Calculated properties

compound  space group  case  functional  remark  specific surface energy [J m⁻²]  lab value
ScCd3  P63/mmc  (0001) surface, 9.8 Å film  optB88-vdW  doubtful: it includes the strain energy of another functional's geometry  1.08  -
E-phase TiNiSi  -  (001)-oriented surface, film thickness 10.4 Å  r2SCAN  -  2.83  -
chalcopyrite copper aluminum disulfide  I$\bar{4}$2d, #122  (110)-oriented surface, film thickness 7.6 Å  PW91+U  doubtful: it includes the strain energy of another functional's geometry  0.55  -
rhombohedral CdHfO$_3$ (cadmium hafnate)  R3c, #161  (11$\bar{2}$0)-oriented surface, film thickness 5.5 Å  PBEsol  -  1.15  -
monoclinic SnGeO$_4$  P2$_1$/c, #14  (010)-oriented surface, film thickness 4.6 Å  PBEsol  -  1.14  -
AlSb (aluminum antimonide)  -  (110)-oriented surface, film thickness 13.1 Å  optB86b-vdW  doubtful: it includes the strain energy of another functional's geometry  0.72  -
delta-NbNi$_3$  -  (100)-oriented surface, film thickness 6.4 Å  MACE-MPA-0 (machine-learned potential)  -  2.17  -
In6AsP2Sb3  P31m  (10-10) surface, 20.1 Å film  PBE  -  0.29  -
tetragonal Na$_4$SSe  P4/mmm, #123  (101)-oriented surface, film thickness 7.7 Å  r2SCAN  -  0.28  -
VMoC  I-4m2  (100) surface, 4.2 Å film  PET-OMAD-S (machine-learned potential)  -  2.36  -
rhombohedral Ga$_2$CO  R3m, #160  (11$\bar{2}$0)-oriented surface, film thickness 9.9 Å  MACE-MPA-0 (machine-learned potential)  -  0.79  -
rhombohedral RuIr  R$\bar{3}$m, #166  (11$\bar{2}$0)-oriented surface, film thickness 6.8 Å  PBE  -  2.92  -
Hf2ZrC3  P-3m1  (10-10) surface, 11.4 Å film  PET-OMat-S (machine-learned potential)  -  3.56  -
trigonal Ga$_2$AlAsSb$_2$  P3m1, #156  (11$\bar{2}$0)-oriented surface, film thickness 8.5 Å  SevenNet-l3i5 (machine-learned potential)  -  0.44  -
monoclinic SnGeSb$_2$Te$_5$  Cm, #8  (010)-oriented surface, film thickness 9.3 Å  PET-OMAD-S (machine-learned potential)  -  0.21  -
orthorhombic Pt$_2$GeSi  Pmc2$_1$, #26  (010)-oriented surface, film thickness 18.3 Å  PET-OMat-S (machine-learned potential)  -  1.48  -
rhombohedral SrCdF$_4$  R$\bar{3}$m, #166  (11$\bar{2}$0)-oriented surface, film thickness 4.0 Å  PET-MAD-S 1.6 (machine-learned potential)  -  0.53  -
BeZn2S2Se  Imm2  (010) surface, 16.7 Å film  r2SCAN  -  0.57  -
Bi4PO4Cl  C2/m  (010) surface, 5.7 Å film  PBE  doubtful: it includes the strain energy of another functional's geometry  0.54  -
orthorhombic FePtNi$_2$  Imma, #74  (110)-oriented surface, film thickness 6.3 Å  MACE-MPA-0 (machine-learned potential)  -  1.79  -
monoclinic BaN$_2$ (barium pernitride)  C2/c, #15  (010)-oriented surface, film thickness 8.7 Å  optB88-vdW  -  0.87  -
trigonal AuPdSn$_2$  P$\bar{3}$m1, #164  (11$\bar{2}$0)-oriented surface, film thickness 8.4 Å  WC  doubtful: it includes the strain energy of another functional's geometry  0.97  -
IrIn2  Fddd  (010) surface, 5.0 Å film  MACE-MPA-0 (machine-learned potential)  -  0.88  -
Ag (silver)  -  (001)-oriented surface, film thickness 10.1 Å  PBE  doubtful: it includes the strain energy of another functional's geometry  0.79  Ag (Fm-3m): mean surface energy = 1.12 J/m² (polycrystal)